DFT results

EuZn2P2 [P-3m1, trigonal]
functional: r2SCAN meta-GGA
bulk modulus: 72 GPa

La4BiSeS2 [P2/m, monoclinic]
functional: r²SCAN+rVV10
mean interband ε2 from 800 to 2500 nm: 20

Ti2ZnC [R-3m, rhombohedral]
functional: r2SCAN meta-GGA
field gradient Vzz (Ti): 3.12 ×10²¹ V/m²
field gradient's asymmetry (Ti): 0.00
quadrupole coupling size (Ti): 18.6 MHz
highest NQR line (Ti): 3.99 MHz
field gradient Vzz (Zn): -8.54 ×10²¹ V/m²
field gradient's asymmetry (Zn): 0.00

BaMn2O4(O2)2 [Fddd]
functional: r2SCAN meta-GGA
mean Bader basin volume (Ba): 25.2 Å³
mean Bader basin volume (Mn): 6.7 Å³
mean Bader basin volume (O): 13.6 Å³